Computed values

formula	space group	functional	remark	top optical phonon [cm-1]
NbW2Ge2Si4	I4mm	MACE-MPA-0 (machine-learned potential)	without LO-TO splitting	403
Sc₄TiN₄	I4/m, tetragonal	PET-OMat-S (machine-learned potential)	without LO-TO splitting	582
HgGaSbTe	R3m, rhombohedral	DFT (PBEsol)	without LO-TO splitting	206
BaAuO₂	R3̄m, rhombohedral	SevenNet-0 (machine-learned potential)	doubtful: it relaxed to a cell whose proportions differ from the given one's by over 8%; without LO-TO splitting	525
In2Ga3As3Sb2	Imm2	PET-OMat-S+D3(BJ) (machine-learned potential)	without LO-TO splitting	248
ordered Mg₂In₂.₅Ga₀.₅	P1̄, triclinic	PET-OMat-S (machine-learned potential)	without LO-TO splitting	200
PtPdCu2	Fm-3m	EAM (force field)	without LO-TO splitting	216
KAcSeTe	R3m, rhombohedral	DFT (PBEsol)	without LO-TO splitting	137
InGaWO₆	P4̄2₁m, tetragonal	PET-OMat-S (machine-learned potential)	without LO-TO splitting	804
La4Y4Sc	I4/mmm	r2SCAN meta-GGA	without LO-TO splitting	150
Sc₄BBr₃Cl₂	C2/m, monoclinic	MACE-MPA-0 (machine-learned potential)	without LO-TO splitting	514
KInO₂	P6₃/mmc, hexagonal	MACE-MPA-0+D3(BJ) (machine-learned potential)	without LO-TO splitting	493
BaRuPtO₆	P312, trigonal	MACE-MPA-0 (machine-learned potential)	without LO-TO splitting	578
PtNiAl₂	Fm3̄m, cubic	MACE-MPA-0 (machine-learned potential)	without LO-TO splitting	305
Ca4O3F2	C2/m	DFT (PBEsol)	without LO-TO splitting	466
V₃Ga₂	P4/mbm, tetragonal	PET-OMat-S (machine-learned potential)	without LO-TO splitting	352